C₈H₈N₂O₂ (space group No. 15), external pressure of 3 GPa by r2SCAN+D3(BJ) (remark: doubtful) → hole mass (harmonic mean over directions) 2.533 m_e
Hf₂PtGe (space group No. 11) by r²SCAN → volume 19 Å³/atom
La₂NiP (space group No. 62) by SevenNet-0 (machine-learned potential) → volume 24 Å³/atom
Fe₅Co₂Pt (space group No. 160), +4.5% biaxial strain parallel to (0001) by PBEsol → density of states within about 0.2 eV of the Fermi level 0.982 states/eV per atom, spin polarisation near the Fermi level -68.12 %, largest spin moment on one atom 2.797 μB, energy relative to the unstrained cell 58.65 meV/atom, mean in-plane stress, positive in tension 16.39 GPa
B2 neptunium monotelluride by r²SCAN → formation energy -1.1 eV/atom
Ba₄N₂S (space group No. 227) by PET-OMAD-S (machine-learned potential) → lowest optical phonon at the zone centre (negative if imaginary) 29.05 cm⁻¹
Mo2V2STe7 (space group P3m1), +1% uniaxial strain along [0001] by PBEsol+DMFT → largest lasting moment of a d shell in the paramagnet 0.742 μB, largest instantaneous moment of a d shell 2.003 μB, mass enhancement of the quasiparticles 1.643
BaCr2O5 (space group Pmmn), +4.5% uniaxial strain along [001], other dimensions held by r²SCAN (remark: doubtful: two programs disagree under PBEsol) → energy relative to the unstrained cell 5.764 meV/atom